Computed values

We ran B3PW91 on Pb4SeS3 [Pm-3m] (remark: doubtful: it includes the strain energy of another functional's geometry) and found that its alloy formation enthalpy from the Fm$\bar{3}$m parent compounds PbSe and PbS is 10.93 meV/atom.